single Ni adatom on the Al(110) surface by transition-state theory on RPBE with r2SCAN+rVV10's prefactor (remark: the same calculation in r2SCAN+rVV10 missed its lab check on barriers; the adatom is metastable, as it's lower once it enters or rearranges the surface) → hop frequency per pathway in the second easiest direction at 25 °C 2.6e-09 s⁻¹, hop frequency per pathway in the second easiest direction at 100 °C 4.6e-05 s⁻¹, hop frequency per pathway in the second easiest direction at 250 °C 3.1 s⁻¹, hop frequency per pathway in the second easiest direction at 400 °C 1500 s⁻¹
glassy Ga2O3, O atom (neighbours Ga at 1.85 Å (which has 4 O), Ga at 1.91 Å (5 O), Ga at 1.96 Å (5 O); 2.31 Å from the defect) at an O vacancy (charge +2; the missing O was bonded to 4 Ga; nearest metals Ga at 2.1 Å, Ga at 2.2 Å, Ga at 2.3 Å, Ga at 2.5 Å and Ga at 3.4 Å) by r2SCAN meta-GGA (remark: not checked against measurements; a learned potential made the glass; without the cell's charged background, about 0.2 eV higher per unit of positive charge; with the core hole its sign may differ) → O 1s binding energy shift in the initial-state approximation, relative to the O mean in the pristine film 0.71 eV, O 1s binding energy shift in the initial-state approximation, relative to the same atom without the defect 1.00 eV
gaseous PtCl2(PMe3), name: dichloro(trimethylphosphine)platinum by G0W0@ωB97X-D3(BJ)//ωB97X-D3(BJ) (remark: not checked against measurements) → electron binding energy of occupied level 1, numbered downward from the highest with degenerate levels taken together 8.4 eV, electron binding energy of occupied level 2, numbered downward from the highest with degenerate levels taken together 9.0 eV, electron binding energy of occupied level 3, numbered downward from the highest with degenerate levels taken together 9.2 eV, electron binding energy of occupied level 4, numbered downward from the highest with degenerate levels taken together 10.4 eV, electron binding energy of occupied level 5, numbered downward from the highest with degenerate levels taken together 10.5 eV, electron binding energy of occupied level 6, numbered downward from the highest with degenerate levels taken together 10.8 eV
isolated slab with 2 metal-atom layers built from bulk P42/nmc Hf0.5Zr0.5O2 in the (101) orientation, 4 O replaced (2 F for each) per 45 Å² surface cell per side, layer-by-layer Hf/Zr ordering, indices of the 3.6 × 3.6 × 5.2 Å bulk cell by one-shot HSE06 on r2SCAN+rVV10 orbitals and geometries (remark: not checked against measurements; the film left that phase as it relaxed, and what it became depends on the search; the k-mesh can miss a band edge) → ionization energy of the surface with the higher vacuum level 10.60 eV, ionisation energy I measured to the lower of the slab's two vacuum levels 10.55 eV, electron affinity (EA) at the higher-vacuum-level face 3.97 eV, electron affinity χ at the face with the lower vacuum level 3.93 eV
a free-standing (-111) film of 6 cation layers cut from monoclinic (P21/c) ZrO2, bare, doped with 1 Ba for Zr and 1 O vacancy per 44 Å² cell, dopants in the second cation layer by r2SCAN on r2SCAN+rVV10 geometries (remark: the same calculation in r2SCAN+rVV10 missed its lab check) → segregation energy of Ba from the film's middle, negative if favorable -0.306 eV per Ba
2H-AlN, O–Zr complex (O_N–Zr_Al), charge -1, spin 1/2, about Cs symmetry, nucleus: Al with 4 N at 1.85 to 1.89 Å, 3.32 Å from the atom with the most spin, mean of 2 alike by HSE06 hybrid DFT → ²⁷Al nuclear quadrupole coupling constant (NQCC) -2.46 MHz, EFG asymmetry (V_xx − V_yy)/V_zz 0.64, ∫(ρ↑ − ρ↓) dV over the atom's Voronoi cell 0.006 electrons, spin-up minus spin-down s occupation in the atom's PAW sphere 0.003 electrons, p-orbital spin population in the atom's PAW sphere 0.003 electrons, N_d↑ − N_d↓ in the atom's PAW sphere 0.001 electrons
gas-phase dissociative electron attachment e⁻ + LaCl2(OiPr) → LaCl(OiPr)⁻ + Cl by CCSD(T)//ωB97X-D3(BJ) (remark: not checked against measurements) → thermodynamic threshold (T = 0 K) 4.14 eV
a bilayer of GaSe-type GaInSe2 (Se-Ga-In-Se from the bottom) in AbbA BaaB stacking, sites lettered from the bottom, anions in capitals by DFT-LDA (remark: not checked against measurements) → valence band edge referenced to the upper vacuum level -5.954 eV, vacuum-aligned CBM (top-side vacuum reference) -4.890 eV
Ge in Fd-3m, ordered alloy with As on 1 of 16 Ge sites, neutral Ge15As cell of symmetry F-43m, in tension along [111], other stresses relaxed by RPBE (remark: not checked against measurements; earlier instabilities weren't tested) → ideal tensile strength (first maximum of the true stress) 9.45 GPa, engineering tensile strain at peak stress 17.5 %, change in ideal tensile strength relative to the pure host -13.3 %
sphalerite ZnTe, Gd dopant on a Zn site (Gd_Zn), using elemental reference phases for the atomic chemical potentials by rev-vdW-DF2 with HSE06 band edges (remark: the guest's 4f shell is frozen; not checked against measurements) → formation energy with the Fermi level at midgap -0.49 eV, most stable charge state with the Fermi level at midgap 1 e
SrTiO3 with an amorphous structure, reaction Ti-O + H2 → Ti-H + H-O of one molecule with one Ti-O bond, 3 typical bonds, averaged by rev-vdW-DF2 on r2SCAN+rVV10 geometries (remark: the same calculation in r2SCAN+rVV10 missed its lab check on reaction energies; a learned potential made the glass; the search is unsure in glasses with a metal; reducing the cations instead may be far more favourable; at some sites the attacked bond doesn't fully break) → energy change on reaction, starting from the free gas and the gas-free glass (negative when favoured) 1.23 eV
CH3CCH2* → CH2CCH2* + H* on Hf/N-terminated HfN(100) by RPBE//rev-vdW-DF2 (remark: not checked against measurements) → reaction energy relative to isolated adsorbed species, without coadsorbate interactions -0.12 eV
CoSi2(111) without adsorbates, its outer trilayer consisting of one Co plane between two Si planes, Ni atom (bonded to 6 C, and to Si and Co of the surface) of intact adsorbed NiCp2, adsorption density 0.91 nm⁻² by r2SCAN+rVV10 (remark: partly dissociated, with a bond stretched by over 18%) → minimum bond distance r_min(Ni–C) 2.05 Å, longest Ni–C bond length 2.16 Å, length of the Ni-Si bond to the substrate 2.30 Å, length of the Ni-Co bond to the substrate 2.77 Å, height z (z = 0 at the top heavy atom of the adsorbate-free surface) 2.0 Å
clean, distorted cubic TaN(100) surface, Cl atom (bonded to Mo) of intact adsorbed MoOCl4, adsorption density 0.65 nm⁻² by PBEsol ΔSCF on r2SCAN+rVV10 geometries (remark: not checked against measurements; the thin slab distorts; the surface is metastable, as it has a lower form; partly dissociated, with a bond stretched by over 18%; the slab is probably too thin, so it may be 0.4 eV off; at best metastable, as a reacted form is lower) → BE(Cl 2p3/2) + Φ(adsorbate-free surface) − BE(Cl 2p3/2, Cl bonded to Mo in MoOCl4 gas) -5.08 eV
an extra Ir atom in amorphous SiBCN with 8% H, charge -1, Fermi level at mid-gap, mean over cells' lowest sites by DD-PBE0 on r2SCAN geometries (remark: not checked against measurements; the glass is a bond-switching model; the guest binds to a flaw of the glass in some cells; the glass settled further in some cells) → incorporation energy relative to an isolated Ir atom -6.71 eV
amorphous SiO2 with 4.1 Si-CH3 per nm², recoil ejection of Si(CH3)2 from the surface, kick along the outward normal to the group Si(CH3)2 as a whole, which has 2 Si-O bonds to the surface and whose Si lies 2.64 Å below the highest atom, 1.45 nm² cell at 0 K, one trajectory after a recoil of 15.83 eV, the departing fragment being the kicked atoms with any ligands that hung on them, less any that have broken away by r2SCAN molecular dynamics (remark: a learned potential made the glass) → rise of the departing fragment at 7.45 fs 0.53 Å, rise of the departing fragment at 15.94 fs 1.06 Å, rise of the departing fragment at 24.02 fs 1.51 Å, rise of the departing fragment at 35.1 fs 2.04 Å, rise of the departing fragment at 46.32 fs 2.54 Å, rise of the departing fragment at 57.96 fs 3.01 Å
one Hf atom on free-standing pristine monolayer GaS, at its deepest site by r2SCAN+rVV10 (remark: a lower state that displaces an atom of the sheet isn't counted) → distance from the sheet's mid-plane 0.50 Å, QTAIM charge of Hf 1.42 e, r_min(Hf–S) 2.77 Å
slab model of the orthorhombic Pca21 ZrO2 (011) surface (free-standing, 8 cation layers), polar c direction, ε_∥ = -3% (biaxial), both faces bare by r2SCAN+rVV10 (remark: not checked against measurements; it may have no barrier to the lower form; only metastable) → effective coordination number in cation layer 7, counted from the positively polarized surface 6.3, effective coordination number in cation layer 8, counted from the positively polarized surface 5.3
interstitial H near the interface of Al2SiO5 on GaN(0001), 5.0 Å into the amorphous Al2SiO5 from interface 1, the Ga face, (0001), of GaN against Al2SiO5, bonded to 1 O at charge +1, bonded to 1 Si at charge -1, Fermi level at the VBM of GaN, against H2 molecules by HSE06 hybrid DFT (remark: one site in one model; not checked against measurements) → defect formation energy in charge state +1 -3.26 eV, defect formation energy in charge state -1 3.26 eV
amorphous In-Ga-Zn oxide (In:Ga:Zn = 3:1:1), In atom (bonded to 5 O; 3.70 Å from the defect) at interstitial H (charge -1; as a hydroxyl; nearest metals Ga at 2.5 Å, In at 2.6 Å, In at 2.7 Å, Zn at 2.8 Å and In at 2.8 Å) by HSE06 on r2SCAN geometries (remark: such values missed their lab check, which had only other elements; a learned potential made the glass; it may ionize in a larger cell; metals trap two of the electrons, and in HSE06 such forms are almost never as stable as charge +1) → ¹¹⁵In C_Q 231 MHz
4H-SiC in P63mc, hexagonal, S–C complex (S_C–C_i), at the h site of C, total magnetic moment 1 μ_B for q = +1 and 0 μ_B for q = 0, metastable configuration for q = +1 by HSE06 hybrid DFT (remark: it has rearranged away from the named sites; such barriers missed their lab check, and real ones can be far lower) → electron capture barrier E_b (classical, CCD, initial charge state q = +1) 2.42 eV, ΔE_b for hole capture, q = 0 (classical, from potential energy curves along the configuration coordinate) 0.04 eV, activation barrier for capture of a hole at charge 0, Marcus model 0.03 eV
reaction Si3H8* → SiH3SiHSiH3* + H* on Ni-terminated δ-Ni2Si(100) (axes b < a < c) precovered with 13.4 Si per nm², surface cell area 1.05 nm² by optB88-vdW//rev-vdW-DF2 (remark: the same calculation in rev-vdW-DF2 missed its lab check on clean surfaces' barriers; the surface itself rearranges) → E_a of the reverse step, with the products adsorbed apart as the reference 1.89 eV
c-Si, interstitial Co (Co_i), q = +1, spin state 2S = 2 by PBEsol (partly with r2SCAN force constants) + T-matrix (remark: not checked against measurements; leaves out scattering by the defect's spin or reorientation; sensitive to a small gap between the defect's levels) → lowest phonon scattering resonance frequency (sharp or broad) from phase-shift analysis 3.1 THz
ScF3(100) at its fivefold site, reaction Sc* + N2H4(g) → Sc(N2H4)* at a top Sc atom (originally bonded to 5 F), 1.62 nm² cell by HSE06-D3(BJ)//r2SCAN+rVV10 (remark: not checked against measurements; includes a rearrangement of the surface) → ΔE of ligand uptake -1.94 eV